compound, system, method, remark, stable charge state at the VBM of 4H-SiC [e], thermodynamically stable charge state with the Fermi level at the 4H-SiC CBM [e]
N on C's site with added H near the interface of nitrided SiO2 on the polar faces of 4H-SiC, "3.8 Å into the 4H-SiC from interface 1, the Si face, (0001), of 4H-SiC against nitrided SiO2", TASK, one site in one model; shallow levels aren't counted; its depth differs with its charge, 2, 0.00